[GGA-PBEsol] Co2NiSi6 (space group P-3m1), under 2 GPa pressure: relative volume change = -1.030 %
[GGA-PBEsol] ScInGa2O6 (space group P3m1), under 2 GPa pressure: relative volume change = -1.089 %
[GGA-PBEsol] In4P2AsSb (space group P-4m2), at 6 GPa: relative volume change = -8.411 %
[GGA-PBEsol] PbAl2HfO6 (space group I-42m), under 10 GPa pressure: relative volume change = -4.478 %